Simulation summary

TASK on r2SCAN geometries run on C2/m β-Ga₂O₃ with 2.5% Ta substitution on the Ga sublattice (9.5×10²⁰ dopants/cm³), neutral dopant in a periodic supercell, site coordinated by 6 O, undoped r2SCAN lattice parameters, without SOC (remark: not checked against measurements) finished: shift on doping of the lowest level into which the conduction band edge splits (majority spin) = -0.468 eV, spectral weight of the lowest level into which the conduction band edge splits (majority spin) = 7 %, shift on doping of the second-lowest level into which the conduction band edge splits (majority spin) = 0.013 eV, spectral weight of the second-lowest level into which the conduction band edge splits (majority spin) = 92 %
r²SCAN run on amorphous indium gallium oxide with an atomic In:Ga ratio of 2:1, In atom (bonded to 5 O at 2.03 to 2.45 Å), no defects, quench #1 (remark: such values missed their lab check, which had only other elements; a learned potential made the glass) finished: quadrupole coupling C_Q of ¹¹⁵In = 183 MHz, field-gradient asymmetry η = 0.40
ωB97X-D3(BJ) run on gaseous PO2Cl⁺, doublet, cation of: chlorodioxophosphorus finished: zero-point energy = 0.242 eV
r2SCAN with HSE06 band edges + a hydrogenic model with r2SCAN's band mass run on orthorhombic Ta₃N₅, interstitial Li (remark: a lower state may be missing) finished: transition level above valence band (+1/0) = 2.27 eV, transition level below conduction band (+1/0) = 0.00 eV